CsBOF2 in #36 by DFT-HSE06 → theoretical least direct gap 7.09 eV
Al(CN2)F in Pmmm by DFT-r2SCAN → energy of formation -1.40 eV/atom
Ti3Mo2Ga3H in #193, pair: Mo Ti by PET-OMATPES, in a cluster expansion on structures that the potential relaxed and DFT didn't → disordering temperature by a learned potential's cluster expansion 694 K, share of antisites at 1000 K by a learned potential's cluster expansion 30.8 %, ordering energy by a learned potential's cluster expansion 39 meV per atom
YPb3 in #221 by DFT-r2SCAN → density 10.28 g/cm³, energy above competing phases 17 meV/atom, cohesive energy 3.51 eV/atom, states at Fermi level 0.656 per eV per atom
HfZrO2Se2 in #4 by r2SCAN with independent particles and HSE06's gap → electronic permittivity by independent particles 7.36, Abbe number 14.3, spread of the onset of absorption between polarisations 0.01 eV, limiting solar efficiency of a film 500 nm thick 0.4 %, absorption coefficient at 589 nm 0.00 per μm
LaGaN2 in I-42d by r2SCAN+rVV10 → volume 14.3 Å³/atom
LaIrSi2 in #63 by anisotropic Eliashberg theory in PBEsol → superconducting temperature by anisotropic Eliashberg theory 2.1 K; vs experiment: superconducting temperature = 2.03 K (oC16 (CeNiSi2 type))
Rb2BeSiO4 in #216 by PBE0 → theoretical least direct gap 7.19 eV, density 4.19 g/cm³
Li2MgGeSe4 in I-4 by DFT-r2SCAN → density 3.63 g/cm³, energy above competing phases -4 meV/atom, cohesive energy 3.41 eV/atom; vs experiment: Li2MgGeSe4 (orthorhombic): density = 3.686 g/cm³ (single crystal, 153 K, calculated from X-ray cell)
LuPb in #63 by DFT-PBEsol → net moment 0.00 μB/atom
Pd5HgIn4 in R-3m by DFT-r2SCAN → theoretical band gap 0.00 eV
Li5Ru2Al4 in #166 by DFT-r2SCAN → net moment 0.00 μB/atom
HgF·H2O in #65 by DFT-HSE06 → theoretical least direct gap 3.52 eV
Ba2MgB2S6 in #166 by DFT-HSE06 (remark: without LO-TO splitting) → top optical phonon 858 cm-1
(NO)(PF6) in R3 by rev-vdW-DF2 → energy of formation -1.97 eV/atom
Cs2Au3 in #71 by r2SCAN+rVV10 → share of sunlight that a flat surface absorbs 62 %, plasmonic quality −ε1/ε2 at 1064 nm 0.00, reflectance at 1064 nm 36 %, transmittance of daylight through a film 10 nm thick 54 %, contrast of the reflectance between polarisations at 1064 nm 36 points
OsGe2 in #12 by DFT-HSE06 → theoretical band gap 0.21 eV
P3NSe3 in #146 by a fit to the RPA's screening (on r2SCAN's bands) → inverse range of the screening 1.21 Å⁻¹
Ge2SbTe3Cl in #160 by r2SCAN+rVV10 → energy of formation -0.23 eV/atom
NaOsCl6 in #148 by r2SCAN+rVV10 → largest atomic moment 1.59 μB, magnetisation 0.00 T, lead of parallel spins over the best other order -26 meV per magnetic atom
GaTeF in Pnnm by r2SCAN+rVV10 → volume 22.9 Å³/atom
LiAgO2 in #62 by r2SCAN+rVV10 → energy of formation -0.86 eV/atom
LiCu2TaO4 in #15 by DFT-r2SCAN → energy of formation -1.99 eV/atom
CsSnCl3 in Cmcm by an independent-particle absorption spectrum (r2SCAN+rVV10, shifted to HSE06's gap) → birefringence at 589 nm 0.298, refractive index at 589 nm 2.11, theoretical height of the onset of absorption above the band gap 0.20 eV
RaPb3 in #194 by DFT-PBEsol → net moment 0.00 μB/atom
Rb2NaAu3Sb2 in #166 by DFT-HSE06 → theoretical band gap 1.41 eV
Si(OH)F3 in C2221 by r2SCAN+rVV10 → exfoliation energy 37.4 meV/Å²
Al2CF2 in #119 by r2SCAN+D4 → theoretical band gap 2.10 eV
ScNiSn in #62 by r2SCAN+rVV10 → energy of formation -0.67 eV/atom
Ti2O3(C2O4) in C2/m by r2SCAN+D4 → energy of formation -2.23 eV/atom
orthorhombic KCdF3 in Pnma by r2SCAN, an upper bound → depth of the polar well 0.0 meV per atom, barrier to reversing the polarisation 0.0 meV per atom
double perovskite Ba2InTaO6 by r2SCANh → theoretical band gap 5.70 eV